Calculated properties

Calculations on AsCu<sub>3</sub>Se<sub>4</sub> (P-43m, cubic) (at p = 0.5 GPa) with r²SCAN (remark: without LO-TO splitting) yield a maximum zone-center phonon frequency (no LO-TO splitting) of 216 cm-1.
With r²SCAN, we obtain for As<sub>6</sub>Mg<sub>4</sub>SbV (Cm, monoclinic) (in the unit cell of Mg<sub>4</sub>VPAs<sub>6</sub>) (remark: without LO-TO splitting) a maximum zone-center phonon frequency (no LO-TO splitting) of 364 cm-1.
With PET-OMAD-S (machine-learned potential), we obtain for Ga<sub>3</sub>LaPt (I4mm, tetragonal) (remark: without LO-TO splitting) a maximum zone-center phonon frequency (no LO-TO splitting) of 223 cm-1.
With PBE0, we obtain for ClFeNaO<sub>6</sub> (P312, trigonal) (remark: without LO-TO splitting) a maximum zone-center phonon frequency (no LO-TO splitting) of 853 cm-1.
Calculations on YFeSi (P4/nmm) with PET-OMat-S (machine-learned potential) (remark: without LO-TO splitting) yield a maximum zone-center phonon frequency (no LO-TO splitting) of 376 cm-1.
Calculations on AuGaPPd<sub>4</sub> (P4/mmm, tetragonal) with PBEsol (remark: without LO-TO splitting) yield a maximum zone-center phonon frequency (no LO-TO splitting) of 339 cm-1.
Calculations on CoNi<sub>4</sub>Pd (F-43m, cubic) with HSE06 (remark: doubtful: the run may have ended in a false, metastable or unconverged electronic or spin state; without LO-TO splitting) yield a maximum zone-center phonon frequency (no LO-TO splitting) of 301 cm-1.
With optB88-vdW, we obtain for BaBrCl (R-3m, rhombohedral) (remark: without LO-TO splitting) a maximum zone-center phonon frequency (no LO-TO splitting) of 163 cm-1.
Calculations on CdF<sub>6</sub>Mo (R-3, rhombohedral) (in the unit cell of ZnMoF<sub>6</sub>) with SevenNet-0 (machine-learned potential) (remark: without LO-TO splitting) yield a maximum zone-center phonon frequency (no LO-TO splitting) of 589 cm-1.
Calculations on In<sub>3</sub>Pd<sub>2</sub> (P-3m1, trigonal) (uniaxial strain ∥ [11-20]: +2%, transverse dimensions constant) with HISS (remark: doubtful: differences from other cells or methods may come from unequal k-meshes, smearings or other settings; without LO-TO splitting) yield a maximum zone-center phonon frequency (no LO-TO splitting) of 186 cm-1.
With PET-OMAD-S (machine-learned potential), we obtain for AuMgSe<sub>4</sub>Zn<sub>2</sub> (I-42m, tetragonal) (+2.4% (001) biaxial strain, out-of-plane dimension fixed) (remark: without LO-TO splitting) a maximum zone-center phonon frequency (no LO-TO splitting) of 262 cm-1.
Calculations on CuSn<sub>5</sub> (Cmmm, orthorhombic) (in the unit cell of AgSn<sub>5</sub>) with HSE06 (remark: doubtful: it relaxed to a cell whose proportions differ from the given one's by over 8%; without LO-TO splitting) yield a maximum zone-center phonon frequency (no LO-TO splitting) of 106 cm-1.
With r²SCAN, we obtain for CdMg<sub>2</sub>S<sub>2</sub>Se (R3m, rhombohedral) (at p = 2 GPa) (remark: without LO-TO splitting) a maximum zone-center phonon frequency (no LO-TO splitting) of 358 cm-1.
Calculations on orthorhombic AsZn (at p = 16 GPa) with r²SCAN (remark: without LO-TO splitting) yield a maximum zone-center phonon frequency (no LO-TO splitting) of 307 cm-1.
Calculations on FeNbTi<sub>2</sub>V<sub>2</sub> (C2/m, monoclinic) (-1.5% equibiaxial strain in (100)) with PBEsol (remark: without LO-TO splitting) yield a maximum zone-center phonon frequency (no LO-TO splitting) of 397 cm-1.
Calculations on AuKO<sub>2</sub> (C2/m, monoclinic) with PBEsol (remark: without LO-TO splitting) yield a maximum zone-center phonon frequency (no LO-TO splitting) of 585 cm-1.